rev-vdW-DF2 gives SiOC(CH<sub>3</sub>)(CHC(CH<sub>3</sub>)(O)) on the (111) surface of platinum (remark: this method missed its lab check; some starts fell apart, so it may be short-lived) a formation energy relative to CH<sub>4</sub>(g), H<sub>2</sub>O(g), SiH<sub>4</sub>(g) and H<sub>2</sub>(g) of 2.31 eV.
rev-vdW-DF2 gives Al(CH<sub>3</sub>)F on Ru(0001) (remark: this method missed its lab check; some starts fell apart, so it may be short-lived) a formation energy relative to Al(s), CH<sub>4</sub>(g), HF(g) and H<sub>2</sub>(g) of -2.35 eV.
HISS predicts that Cl on O's site in amorphous InGaZnO4 (at an O site originally bonded to Zn at 1.97 Å, Ga at 2.01 Å, In at 2.11 Å, In at 2.54 Å, Fermi level at the conduction band minimum, against ½Cl2 and ½O2) (remark: a learned potential made the glass; not checked against measurements; one site in one model) has an energy of formation for charge state +1 of 1.94 eV.
optB88-vdW//rev-vdW-DF2 predicts that CHC adsorbed on Mo(110) precovered with 6.2 O per nm² (1.12 nm² cell) (remark: the same calculation in rev-vdW-DF2 missed its lab check on clean surfaces) has a formation energy relative to CH<sub>4</sub>(g) and H<sub>2</sub>(g) of 1.85 eV and a change in adsorption energy relative to the clean surface (positive = weaker binding) of 0.74 eV.
r2SCAN+rVV10//rev-vdW-DF2 predicts that Rh(cyclo[CH2CH2CHCHCH2CHCHCH])(EtCp) adsorbed on Rh(111) (remark: the same calculation in rev-vdW-DF2 missed its lab check; the slab's lower magnetic state isn't used) has an energy of formation from Rh(s), CH<sub>4</sub>(g) and H<sub>2</sub>(g) of 13.41 eV.
RPBE//rev-vdW-DF2 predicts that CH<sub>2</sub>CHCH<sub>2</sub> on Ir(111) (remark: the same calculation in rev-vdW-DF2 missed its lab check) has a formation energy relative to CH<sub>4</sub>(g) and H<sub>2</sub>(g) of 2.87 eV.